At the ωB97X-D3(BJ) level, gaseous AlMe(NMe2) (name: (dimethylamido)(methyl)aluminium) shows a zero-point energy correction of 3.214 eV.
At the ωB97X-D3(BJ) level, gaseous Ge(CH2tBu)Cl3⁻ (doublet, anion of: trichloro(neopentyl)germane) shows a zero-point energy correction of 4.182 eV.
At the ωB97X-D3(BJ) level, gaseous IrCl2Br2⁺ (singlet, cation of: dibromodichloroiridium) shows a zero-point energy correction of 0.118 eV, a lowest vibrational frequency in the harmonic approximation of 55 cm-1 and a highest harmonic frequency ω_max of 464 cm-1.
According to ωB97X-D3(BJ), gaseous WH⁺ (quintet, cation of: tungsten monohydride) has a zero-point energy correction of 0.127 eV and a harmonic wavenumber (ωe) of 2048 cm-1.
At the ωB97X-D3(BJ) level, gaseous TiCl2(OtBu) (name: (tert-butoxo)dichlorotitanium) shows a zero-point energy correction of 3.509 eV.
At the ωB97X-D3(BJ) level, gaseous SiF(OMe) (name: fluoro(methoxo)silicon) shows a zero-point energy correction of 1.232 eV, a lowest vibrational frequency in the harmonic approximation of 85 cm-1 and a highest harmonic frequency ω_max of 3152 cm-1.
At the ωB97X-D3(BJ) level, gaseous CuCp(NCMe)⁻ (doublet, rearranged, anion of: (acetonitrile)(cyclopentadienyl)copper) shows a zero-point energy correction of 3.446 eV.
At the ωB97X-D3(BJ) level, gaseous Hf(SH)3⁺ (singlet, cation of: tris(sulfanyl)hafnium) shows a zero-point energy correction of 0.723 eV, a lowest vibrational frequency in the harmonic approximation of 63 cm-1 and a highest harmonic frequency ω_max of 2689 cm-1.
At the ωB97X-D3(BJ) level, gaseous MoCp2F2⁺ (doublet, cation of: bis(cyclopentadienyl)difluoromolybdenum) shows a zero-point energy correction of 4.842 eV.
According to ωB97X-D3(BJ), gaseous SiH2FI⁺ (doublet, cation of: fluoroiodosilane) has a zero-point energy correction of 0.555 eV, a lowest vibrational frequency in the harmonic approximation of 164 cm-1 and a highest harmonic frequency ω_max of 2359 cm-1.
At the ωB97X-D3(BJ) level, gaseous RuO(OH)2⁺ (doublet, cation of: dihydroxooxoruthenium) shows a zero-point energy correction of 0.793 eV, a lowest vibrational frequency in the harmonic approximation of 162 cm-1 and a highest harmonic frequency ω_max of 3769 cm-1.
At the ωB97X-D3(BJ) level, gaseous TaMeCl⁻ (triplet, anion of: chloro(methyl)tantalum) (remark: a ground state's spin is unsure) shows a zero-point energy correction of 0.896 eV, a lowest vibrational frequency in the harmonic approximation of 8 cm-1 and a highest harmonic frequency ω_max of 3064 cm-1.